First-principles data

hydrogenated amorphous silicon carbide (SiC:H) with 42% H (modelled as Si40C44H60), reaction Si-Si + H2 → Si-H + H-Si of one molecule with one Si-Si bond, at one 2.41 Å bond picked as typical, with the attacked Si bonded to 3 C and 1 Si, and the leaving Si to 3 C and 1 Si at angles of 100°, 104° and 118° to the bond | r2SCAN+rVV10 (remark: barely checked against measurements; the glass is a bond-switching model; other bonds change too; probably about 0.2 eV too low, to judge by coupled cluster on molecules; the highest of 4 saddles; the molecule is no longer intact at the start; the search may have missed a lower form) | E$_{act}$ with respect to the molecule's most favorable state next to the bond 2.16 eV